Calculated properties

RbNp2F8 (C2/m, no. 12) by DFT (r2SCAN) => nearest neighbours (Np–F) 2.32 Å, nearest neighbours (Rb–F) 2.89 Å
MnCu2Zn8 (P-1, no. 2) by DFT (r2SCAN) => nearest neighbours (Cu–Zn) 2.60 Å, nearest neighbours (Zn–Zn) 2.60 Å, nearest neighbours (Mn–Zn) 2.65 Å
Cs3PaSe4 (Cmmm) by r²SCAN+rVV10 => nearest neighbours (Pa–Se) 2.67 Å, nearest neighbours (Cs–Se) 3.44 Å
Cu3Ge (Fm-3m, no. 225) by DFT (r2SCAN) => nearest neighbours (Cu–Cu) 2.53 Å, nearest neighbours (Cu–Ge) 2.53 Å